Calculations on Ta$_2$NbMo$_3$ (space group R$\bar{3}$m, rhombohedral) with HSE06 yield a density of states within about 0.2 eV of the Fermi level of 0.476 states/eV per atom.